clean Cu(111), reaction Ru(PhEt)(Et-chd) → Ru(Et-chd)* + PhEt* (Ru(PhEt)(Et-chd) = (1-ethyl-1,4-cyclohexadiene)(ethylbenzene)ruthenium) at a full inhibitor layer of butanethiol (bound by BuSH → C4H9S* + ½ H2; 6.1 per nm²), 1.48 nm² slab cell, gas phase at 10 Pa | transition-state theory on optB88-vdW//r²SCAN+rVV10 (remark: not checked against measurements; a surface atom is drawn up, over an unknown barrier; from a constrained structure, not a true saddle; its electronic state is in doubt; the final products' energy is unknown; the top may be a constrained point on the way into the layer; with estimated vibrations) | log10 of the site-normalised net rate (s⁻¹) at 150 °C, parallel reactions not considered -31.7 | log10 of the site-normalised net rate (s⁻¹) at 250 °C, parallel reactions not considered -25.5 | log10 of the site-normalised net rate (s⁻¹) at 350 °C, parallel reactions not considered -21.3
bare (100) face of TiN, reaction Ru(EtCp)(NC4H4) → C11H12NRu* + H* (by C-H scission, with the H going to the surface's N; Ru(EtCp)(NC4H4) = (ethylcyclopentadienyl)(pyrrolyl)ruthenium), 1.16 nm² slab cell, gas phase at 10 Pa | transition-state theory on rev-vdW-DF2//r²SCAN+rVV10 (remark: this method missed its lab check on sticking probabilities; a lower, reacted state exists; crowded by its periodic images; the product can fall back, so it assumes a further step that takes 1 s; with estimated vibrations) | log10 of the site-normalised net rate (s⁻¹) at 150 °C, parallel reactions not considered -9.0 | log10 of the site-normalised net rate (s⁻¹) at 250 °C, parallel reactions not considered -8.5 | log10 of the site-normalised net rate (s⁻¹) at 350 °C, parallel reactions not considered -9.4 | log10 of the site-normalised net rate (s⁻¹) at 450 °C, parallel reactions not considered -10.0
amorphous HfO$_2$ with 6.7 OH per 100 Å² of surface, reaction O-H* + HfCpCl3 → O-Hf(C5H5)Cl2* + HCl (HfCpCl3 = trichloro(cyclopentadienyl)hafnium) at a full inhibitor layer of acetic acid (bound by AcOH + OH* → C2H3O2* + H2O; 6.7 per nm²), less one molecule per cell,, 1.19 nm² supercell | rev-vdW-DF2//r²SCAN+rVV10 (remark: not checked against measurements; a surface atom is drawn up, over an unknown barrier; from a constrained structure, not a true saddle; one patch of a glass that a learned potential made) | saddle-point energy relative to the isolated reactants 1.36 eV | transition-state energy relative to the adsorbed state 2.31 eV | change in transition-state energy on inhibition, inhibited minus uninhibited, most favourable site on each surface 2.31 eV
clean Ru(0001), reaction HfCl4 → HfCl3* + Cl* at a full inhibitor layer of CF3C2H4SH (bound by CF3C2H4SH → C3H4SF3* + ½ H2; 5.7 per nm²), less one molecule per cell,, 1.57 nm² slab cell, gas phase at 10 Pa | transition-state theory on rev-vdW-DF2//r²SCAN+rVV10 (remark: not checked against measurements; from a constrained structure, not a true saddle; the inhibitors move aside, over an unknown barrier; the product can fall back, so it assumes a further step that takes 1 s; the reference layer relaxed to a lower form; the top may be a constrained point on the way into the layer; with estimated vibrations) | log10 of the site-normalised net rate (s⁻¹) at 150 °C, parallel reactions not considered -11.7 | log10 of the site-normalised net rate (s⁻¹) at 250 °C, parallel reactions not considered -10.4 | log10 of the site-normalised net rate (s⁻¹) at 350 °C, parallel reactions not considered -10.8
methylated amorphous SiO2 (a model of SiOCH), with 2.8 Si-CH3 and 1.4 OH per nm², carrying the product of O-H* + Ru(acac)2(CO)2 → O-Ru(acac)(CO)2* + Hacac, reaction Ru(acac)(CO)2* + H2 → RuH(CO)2* + Hacac, 1.45 nm² cell, gas at 10 Pa | transition-state theory on ωB97M-V//r²SCAN+rVV10 (remark: not checked against measurements; one patch of a glass that a learned potential made; the slab may have a lower form) | log10 of the site-normalised net rate (s⁻¹) at 150 °C, parallel reactions not considered -3.4 | log10 of the site-normalised net rate (s⁻¹) at 250 °C, parallel reactions not considered -2.3 | log10 of the site-normalised net rate (s⁻¹) at 350 °C, parallel reactions not considered -1.6 | log10 of the site-normalised net rate (s⁻¹) at 450 °C, parallel reactions not considered -1.1
clean W(110), reaction Mo(NMe2)4 → Mo(NMe2)3* + NMe2* (Mo(NMe2)4 = tetrakis(dimethylamido)molybdenum) at a full inhibitor layer of aniline (bound by aniline → C6H6N* + ½ H2; 2.7 per nm²), less one molecule per cell,, 1.48 nm² slab cell, gas phase at 10 Pa | transition-state theory on optB88-vdW//r²SCAN+rVV10 (remark: not checked against measurements; a higher saddle may lie on the way; its electronic state is in doubt; with estimated vibrations) | common logarithm of the forward reaction rate coefficient (per second, from the adsorbed state) at 250 °C -6.4
bare Si$_{0.5}$Ge$_{0.5}$(100) slab whose surface dimers are buckled with p(2×2) periodicity, reaction Si3H8 → Si2H5* + SiH3*, 1.22 nm² slab cell, gas phase at 10 Pa | transition-state theory on rev-vdW-DF2//r²SCAN+rVV10 (remark: this method missed its lab check on sticking probabilities; a lower path may exist; one random arrangement of the alloy; with estimated vibrations) | log10 of the site-normalised net rate (s⁻¹) at 150 °C, parallel reactions not considered -0.6 | log10 of the site-normalised net rate (s⁻¹) at 250 °C, parallel reactions not considered -0.8 | log10 of the site-normalised net rate (s⁻¹) at 350 °C, parallel reactions not considered -0.8 | log10 of the site-normalised net rate (s⁻¹) at 450 °C, parallel reactions not considered -0.9
(2×1) oxygen-covered Mo(110) surface (½ ML in threefold sites), reaction Ru(EtCp)2 → C14H17Ru* + H* (by C-H scission, on the surface's metal atoms; Ru(EtCp)2 = bis(ethylcyclopentadienyl)ruthenium) at a full inhibitor layer of (dimethylamino)trimethylsilane (bound by SiMe3(NMe2) → SiC3H9* + C2H6N*; 1.1 per nm²), 1.82 nm² supercell | rev-vdW-DF2//r²SCAN+rVV10 (remark: not checked against measurements; an unconfirmed saddle; the inhibitors move aside, over an unknown barrier) | saddle-point energy relative to the isolated reactants 0.60 eV | transition-state energy relative to the adsorbed state 1.39 eV | change in transition-state energy on inhibition, inhibited minus uninhibited, most favourable site on each surface 0.83 eV
amorphous Si3N4 with 4.3 NH2 and 4.3 NH per nm², reaction N-H* + Ru(acac)2(CO)2 → N-Ru(acac)(CO)2* + Hacac (Ru(acac)2(CO)2 = bis(acetylacetonato)dicarbonylruthenium), 2.33 nm² cell, gas at 10 Pa | transition-state theory on optB88-vdW//r²SCAN+rVV10 (remark: not checked against measurements; its edge-sharing tetrahedra may be unusually reactive; one patch of a glass that a learned potential made; the slab has a lower form) | E$_a$,des of the gaseous product at 250 °C (Arrhenius) 1.05 eV | log10 of the first-order rate constant for desorption of the gaseous product in s⁻¹ at 250 °C 9.7